compound  symmetry  case  functional  remark  result
Ta2TiSb  No. 131  Hf incorporated on the Ti sublattice (Hf_Ti), on 1 of 8 sublattice sites  LAK  doubtful: it includes the strain energy of another functional's geometry  substitution energy 0.22 eV
AsOF  Pna21  -  DD-r²SCANH  -  theoretical largest energy gap near the Fermi level 7.514 eV; theoretical E_gap (HOMO-LUMO) 7.514 eV
wurtzite MgSe  P63mc  P substituting for Se, 1 in 24  WC  -  total spin moment ms of the cell 1 μB; maximum atom-resolved spin moment 0.612 μB
ordered Hf0.2Ti0.8N  No. 139  -  MACE-MPA-0 (machine-learned potential)  -  C44 121.1 GPa; ν (Hill average) 0.248; longitudinal acoustic velocity (polycrystalline average) 7.873 km/s; speed of sound (shear waves, polycrystal) 4.558 km/s; elastic Debye temperature θD 696.6 K
NiCoSi  No. 62  (110) slab, t_film = 8.8 Å  r²SCAN+rVV10  -  near-Fermi-level density of states (DOS, window half-width ≈ 0.2 eV) 0.448 states/eV per atom; spin polarization near EF -23.01 %; maximum atom-resolved spin moment 1.567 μB
Ti5GeSb2  No. 140  (101) slab, t_film = 6.9 Å  DFT (PBEsol)  -  near-Fermi-level density of states (DOS, window half-width ≈ 0.2 eV) 1.297 states/eV per atom
magnesium telluride (MgTe)  No. 216  P incorporated on the Mg sublattice (P_Mg), on 1 of 16 sublattice sites  DFT (LDA)  -  total spin moment ms of the cell 0.996 μB; maximum atom-resolved spin moment 0.258 μB
W2Mo3S9Se  -  neutral S vacancy (site 8 of 9) in a sheet, 30-atom cell  DFT (r2SCAN)  doubtful  electron affinity (EA) 4.76 eV
1T'-TaTe2  C2/m  Sn substituting for Te (site 1 of 3), 5.56% Sn  rVV10  -  near-Fermi-level density of states (DOS, window half-width ≈ 0.4 eV) 0.518 states/eV per atom
In2Mg3Ca3  No. 189  neutral Mg antisite on the In site (Mg_In), 24-atom cell, chemical potentials of the pure elements  hybrid DFT (HSE06)  doubtful: it includes the strain energy of another functional's geometry  defect formation energy 0.95 eV
HgCd5Te6  No. 146  neutral vacancy on the Cd sublattice (V_Cd) (site 2 of 3), 24 atoms per supercell  DFT (r2SCAN)  -  mean radial shift ⟨Δr⟩ of the defect's first neighbours (negative if inward) -0.190 Å; largest displacement magnitude among host-lattice atoms 0.228 Å
AlB2-type tantalum diboride  No. 191  Se incorporated on the B sublattice (Se_B), on 1 of 16 sublattice sites  SevenNet-l3i5 (machine-learned potential)  -  substitution energy 4.92 eV
Ba3Sr3Sn2O2  R-3m  -  OFR2  -  V/N 29.1 Å3/atom
ordered In0.4Al0.6Sb  No. 119  -  hybrid DFT (HSE06)  -  theoretical largest energy gap near the Fermi level 1.345 eV; theoretical E_gap (HOMO-LUMO) 1.345 eV
Cu2CdO4  I41/a  Hg substituting for Cd, 1 in 4  HISS+SOC  -  theoretical largest energy gap near the Fermi level 2.430 eV; theoretical E_gap (HOMO-LUMO) 2.430 eV
SRO (SrRuO3)  No. 167  neutral vacancy on the Ru sublattice (V_Ru), 30 atoms per supercell  DFT (r2SCAN)  -  near-Fermi-level density of states (DOS, window half-width ≈ 0.4 eV) 0.299 states/eV per atom; spin polarization near EF 44.27 %; total spin moment ms of the cell 13.48 μB; maximum atom-resolved spin moment 1.556 μB
Ta7Nb5  Cmmm  Zr substituting for Nb (site 3 of 3), 1 in 10  PET-MAD-S 1.6 (machine-learned potential)  -  substitution energy 0.29 eV
RbScO2  I-42d  (110) surface, 10.5 Å film  SCAN+rVV10  -  ionization potential 4.50 eV
cesium tribromide (CsBr3)  No. 62  (010) slab, t_film = 16.4 Å  r²SCAN+rVV10  -  ionization potential 6.20 eV
B2 ZnYb  -  Au incorporated on the Zn sublattice (Au_Zn), on 1 of 16 sublattice sites  DFT (PBEsol)  doubtful  near-Fermi-level density of states (DOS, window half-width ≈ 0.4 eV) 4.747 states/eV per atom
CuCaO2  No. 65  neutral vacancy on the Cu sublattice (V_Cu) (10-fold site), 32-atom cell, chemical potentials of the pure elements  PET-OMat-S (machine-learned potential)  -  defect formation energy -0.39 eV
BaMgAu  P4/nmm  -  DFT (LDA)  -  near-Fermi-level density of states (DOS, window half-width ≈ 0.2 eV) 0.709 states/eV per atom
1T-TiSe2  P-3m1  O substituting for Se, 1 in 18  r²SCAN+D3(BJ)  doubtful: the average over energy may be far from the value at the Fermi level itself, and can even change the other way  near-Fermi-level density of states (DOS, window half-width ≈ 0.4 eV) 0.250 states/eV per atom
Sn4AuCo  No. 166  (11-20) slab, t_film = 13.4 Å  N12  -  near-Fermi-level density of states (DOS, window half-width ≈ 0.2 eV) 0.497 states/eV per atom
Sr2BiSbO6  R3  -  MACE-MPA-0+D3(BJ) (machine-learned potential)  -  C44 45.08 GPa; maximum zone-centre phonon frequency ω_max of the modelled cell 646.8 cm-1; ν (Hill average) 0.318; longitudinal acoustic velocity (polycrystalline average) 4.856 km/s; speed of sound (shear waves, polycrystal) 2.510 km/s; elastic Debye temperature θD 334.0 K
SnGeSi2O8  P-4  -  hybrid DFT (HSE06)  -  a 5.137 Å; lattice parameter c 7.728 Å
cubic yttria  -  Na incorporated on the Y sublattice (Na_Y) (site 1 of 2), on 1 of 16 sublattice sites  SOGGA  -  total spin moment ms of the cell 1.999 μB; maximum atom-resolved spin moment 0.126 μB
rock-salt neptunium monosulfide  -  neutral S interstitial (S_i), 32-atom cell, S-rich growth conditions  PBEsol+D3(BJ)-ATM  doubtful: it includes the strain energy of another functional's geometry  defect formation energy 1.60 eV
CoPd2Al3  P4/mmm  -  DFT (PBEsol)  -  magnetization M 0.06 μB/atom
Nb2AsP  C2  Bi substituting for P (site 2 of 2), 1 in 9  MACE-MPA-0+D3(BJ) (machine-learned potential)  -  substitution energy 3.33 eV
Al3PtCa2  No. 194  neutral vacancy on the Pt sublattice (V_Pt), 36 atoms per supercell  DFT (PBEsol)  -  near-Fermi-level density of states (DOS, window half-width ≈ 0.4 eV) 0.419 states/eV per atom
MgCaGe4O10  No. 26  -  DFT (r2SCAN)  -  V/N 10.5 Å3/atom